DFT results

BiIn3O6 in R3, rhombohedral; HSEsol; computed largest energy gap near the Fermi level: 2.843 eV; computed energy separation between the highest filled and lowest empty states: 2.843 eV
wurtzite CdSe in P63mc, neutral Cd vacancy, 36-atom cell; PBE (remark: doubtful: the moment doesn't fit the electron count, so bands are partly filled on this k-mesh); computed largest energy gap near the Fermi level: 0.674 eV; computed energy separation between the highest filled and lowest empty states: 0.000 eV; vs measured: undoped CdSe (hexagonal, P63mc): band gap 1.74 eV